{"formula": "Ca3TiO4", "sg": "No. 2", "xc": "r2SCAN+U", "density [g/cm³]": 3.74, "energy above competing phases [meV/atom]": 74}
{"formula": "GeTaS4", "sg": "No. 44", "xc": "r2SCAN+rVV10", "density [g/cm³]": 4.96, "energy above competing phases [meV/atom]": 44, "cohesive energy [eV/atom]": 4.88, "states at Fermi level [per eV per atom]": 0.13}
{"formula": "Ti2BC", "sg": "No. 51", "xc": "r2SCAN meta-GGA", "density [g/cm³]": 4.63, "energy above competing phases [meV/atom]": 47, "cohesive energy [eV/atom]": 6.72, "states at Fermi level [per eV per atom]": 0.34}
{"formula": "BaLa2SnTe2", "sg": "No. 63", "xc": "r2SCAN meta-GGA", "density [g/cm³]": 5.98, "energy above competing phases [meV/atom]": 70, "cohesive energy [eV/atom]": 4.54, "states at Fermi level [per eV per atom]": 0.34}
{"formula": "AgAlTe2", "sg": "I-42d", "xc": "r2SCAN meta-GGA", "density [g/cm³]": 5.27, "energy above competing phases [meV/atom]": -46, "cohesive energy [eV/atom]": 3.19}
{"formula": "SrMnN2", "sg": "No. 122", "xc": "r2SCAN meta-GGA", "density [g/cm³]": 5.01, "energy above competing phases [meV/atom]": 134, "cohesive energy [eV/atom]": 4.36, "states at Fermi level [per eV per atom]": 0.16}
{"formula": "HC(NH2)2FeS2", "sg": "P-1", "xc": "r2SCAN+rVV10", "density [g/cm³]": 2.04, "energy above competing phases [meV/atom]": 59, "cohesive energy [eV/atom]": 3.98}
{"formula": "KZn2Po2", "sg": "No. 14", "xc": "r2SCAN meta-GGA", "density [g/cm³]": 6.17, "energy above competing phases [meV/atom]": 34, "cohesive energy [eV/atom]": 2.16}
{"formula": "Ti5Te6", "sg": "No. 15", "xc": "r2SCAN+rVV10", "density [g/cm³]": 6.26, "energy above competing phases [meV/atom]": 24, "cohesive energy [eV/atom]": 4.44, "states at Fermi level [per eV per atom]": 0.35}
{"formula": "Mn2TiSi", "sg": "Fm-3m", "xc": "r2SCAN meta-GGA", "density [g/cm³]": 6.49, "energy above competing phases [meV/atom]": 90, "cohesive energy [eV/atom]": 4.36, "states at Fermi level [per eV per atom]": 0.64}
{"formula": "Ga3AlO3", "sg": "No. 36", "xc": "r2SCAN meta-GGA", "density [g/cm³]": 4.46, "energy above competing phases [meV/atom]": 295, "cohesive energy [eV/atom]": 4.59}
{"formula": "Ho4Ga2AlSi2", "sg": "No. 12", "xc": "r2SCAN meta-GGA", "density [g/cm³]": 7.62, "energy above competing phases [meV/atom]": 47, "states at Fermi level [per eV per atom]": 0.46}
{"formula": "manganese dicyanamide", "sg": "No. 58", "xc": "r2SCAN meta-GGA", "density [g/cm³]": 1.82, "energy above competing phases [meV/atom]": 301, "cohesive energy [eV/atom]": 5.49}
{"formula": "Nb3CrMn2Ge3", "sg": "No. 38", "xc": "DFT-LDA", "density [g/cm³]": 8.75, "energy above competing phases [meV/atom]": 24, "states at Fermi level [per eV per atom]": 0.52}
{"formula": "AgRuS3", "sg": "No. 29", "xc": "r2SCAN+rVV10", "density [g/cm³]": 6.26, "energy above competing phases [meV/atom]": 104, "cohesive energy [eV/atom]": 4.20, "states at Fermi level [per eV per atom]": 0.02}
{"formula": "ordered CoIn0.5Al0.5O3", "sg": "No. 14", "xc": "r2SCAN+U", "density [g/cm³]": 5.61, "energy above competing phases [meV/atom]": 42}
{"formula": "PtGa2", "sg": "No. 142", "xc": "DFT (PBEsol)", "density [g/cm³]": 11.07, "energy above competing phases [meV/atom]": 50, "states at Fermi level [per eV per atom]": 0.36}
{"formula": "LiMgHfNbO6", "sg": "No. 146", "xc": "r2SCAN meta-GGA", "density [g/cm³]": 6.00, "energy above competing phases [meV/atom]": 38, "cohesive energy [eV/atom]": 6.42}
{"formula": "Y2Cu5Bi", "sg": "No. 25", "xc": "r2SCAN meta-GGA", "density [g/cm³]": 7.77, "energy above competing phases [meV/atom]": 39, "cohesive energy [eV/atom]": 4.14, "states at Fermi level [per eV per atom]": 0.38}
{"formula": "PbMg2O4", "sg": "R3m", "xc": "r2SCAN meta-GGA", "density [g/cm³]": 6.32, "energy above competing phases [meV/atom]": 31, "cohesive energy [eV/atom]": 4.61}
{"formula": "Al4As2Se3", "sg": "No. 43", "xc": "r2SCAN+rVV10", "density [g/cm³]": 3.82, "energy above competing phases [meV/atom]": 6, "cohesive energy [eV/atom]": 4.06}
{"formula": "V14Fe3B2", "sg": "Cmmm", "xc": "r2SCAN meta-GGA", "density [g/cm³]": 6.48, "energy above competing phases [meV/atom]": 45, "cohesive energy [eV/atom]": 5.05, "states at Fermi level [per eV per atom]": 0.89}
{"formula": "In2Ge", "sg": "No. 147", "xc": "r2SCAN meta-GGA", "density [g/cm³]": 6.57, "cohesive energy [eV/atom]": 2.86, "states at Fermi level [per eV per atom]": 0.32}
{"formula": "Ag2Zn3SiAs4", "sg": "I-42m", "xc": "r2SCAN+rVV10", "density [g/cm³]": 6.06, "energy above competing phases [meV/atom]": 215, "cohesive energy [eV/atom]": 2.82, "states at Fermi level [per eV per atom]": 0.03}